Simulation summary

pyrazine-bridged coordination polymer [Mn(GeF6)(C4H4N2)2] | r2SCAN-D4 | binding energy of CO2: 49.1 kJ mol⁻¹ | binding energy of C2H2: 52.4 kJ mol⁻¹
pyrazine-bridged coordination polymer [Ni(SnF6)(C4H4N2)2] | r2SCAN-D4 | binding energy of CO2: 66.4 kJ mol⁻¹ | binding energy of C2H2: 60.0 kJ mol⁻¹ | binding energy E_bind for Xe: 31.1 kJ mol⁻¹
−0.4% strained MOF Mn(pyz)2SnF6 | r2SCAN-D4 | binding energy of CO2: 51.1 kJ mol⁻¹ | binding energy of C2H2: 53.3 kJ mol⁻¹ | binding energy E_bind for Xe: 32.5 kJ mol⁻¹